Computed values

Calculations on ordered HfSn₀.₅Si₀.₂₅Ge₀.₂₅O₄ (P-4m2) with DFT-PBEsol yield a formation enthalpy of -2.72 eV per atom.

With DFT (LDA), we obtain for Ga10P8SbAs (Pm) (remark: doubtful: it includes the strain energy of another functional's geometry) a formation enthalpy of -0.32 eV per atom.

With LAK, we obtain for an isolated sheet of Ge1 Sb2 Se1 Te3 (R3m) (1L nanosheet) (remark: doubtful: it includes the strain energy of another functional's geometry) a formation enthalpy of -0.03 eV per atom.

Calculations on Ag1 As1 Ca1 (P-62m) with MS2 (remark: doubtful: it includes the strain energy of another functional's geometry) yield a formation enthalpy of -0.80 eV per atom.

Calculations on Ir2 Ni3 Pd1 Si3 (Amm2) with DFT-PBEsol yield a formation enthalpy of -0.61 eV per atom.

With DFT-r2SCAN, we obtain for ordered Sn₀.₁₂₅Ge₀.₂₅Si₀.₆₂₅ (Amm2) a formation enthalpy of 0.08 eV per atom.

Calculations on Bi1 I2 Mn2 Sb1 Se4 (Cm) with SCAN (remark: doubtful: it includes the strain energy of another functional's geometry) yield a formation enthalpy of -0.58 eV per atom.

Calculations on ordered Cs₀.₅Rb₀.₅H (R-3m) with DFT-PBEsol yield a formation enthalpy of -0.19 eV per atom.

With PET-MAD-S 1.6 (machine-learned potential), we obtain for Pt2Ga3 (P-3m1) a formation enthalpy of -0.65 eV per atom.

With DFT-PBE, we obtain for Cd3SSeTe (Imm2) a formation enthalpy of -0.55 eV per atom.

With MACE-MPA-0 (machine-learned potential), we obtain for Ba1 O9 Sr2 Zr3 (P-3m1) a formation enthalpy of -3.36 eV per atom.

With vdW-DF-cx, we obtain for Se1 Te1 W1 (P6₃mc) (remark: doubtful: it includes the strain energy of another functional's geometry) a formation enthalpy of -0.29 eV per atom.

Calculations on Zr4Nb2C3N3 (Pm) with DFT-PBE (remark: doubtful: it includes the strain energy of another functional's geometry) yield a formation enthalpy of -1.25 eV per atom.

Calculations on ScIn6GaO12 (R3) with DFT-PBEsol yield a formation enthalpy of -1.92 eV per atom.

With DFT-PBEsol, we obtain for Ir1 Ni1 Ru1 Si6 (Imm2) a formation enthalpy of -0.47 eV per atom.

Calculations on Ga1 In2 O6 Sc1 (R3) with SevenNet-0 (machine-learned potential) yield a formation enthalpy of -2.12 eV per atom.